Calculated properties

Q: What does r2SCAN+rVV10 give for Pr-doped tetragonal (P42/nmc) HfO$_2$ with Pr on 6.25% of cation sites and compensating vacancies on 1.56% of O sites (fully relaxed Hf$_{30}$Pr$_2$O$_{63}$ supercell, one special quasi-random structure) (remark: this method missed its lab check; the tetragonal cell is distorted, and is tetragonal only on average; the cell is held, and may deform if free; linear only in small fields)?
A: The mean strain-clamped static permittivity, electronic plus ionic is 42.0, the smallest principal value of ε$_r$^S (static) is 20.7, the intermediate principal clamped static permittivity ε^S is 39.4 and the largest principal static ε$_r$ at constant strain is 66.1.